Compound; Case; Theory; Remark; Result
clean amorphous InGaZnO4 surface; "surface Zn atom (bonded to H and 3 O; 0.9 Å below the adsorbate-free surface's top heavy atom) beside intact adsorbed SiHCl3, coverage = 0.86/nm2"; r2SCAN ΔSCF on r2SCAN+rVV10 geometries; "its lab check passed, but had no case like this; one small patch, and a learned potential made the glass; partly dissociated, with a bond stretched by over 18%; at best metastable, as a reacted form is lower"; "Zn 2p3/2 chemical shift referenced to the substrate's own Zn 2p3/2 line 1.30 eV; ΔBE_initial(Zn 2p3/2) vs. substrate peak 1.31 eV; final-state contribution to the Zn 2p3/2 core-level shift relative to the substrate peak -0.01 eV"
clean wz-ZnO(10-10) surface; "surface Zn atom (bonded to 3 O, and to Cl of the adsorbate; 0.1 Å above the adsorbate-free surface's top heavy atom; one of 4 alike) beside the adsorbed product of the step HfCl3* → HfCl2* + Cl* (earlier: HfCl4 dissociates at its bond to Cl), coverage = 0.75/nm2"; HSE06 ΔSCF on r2SCAN+rVV10 geometries; "its lab check passed, but had no case like this; the product may have lower forms"; Zn 2p3/2 chemical shift referenced to the substrate's own Zn 2p3/2 line 0.68 eV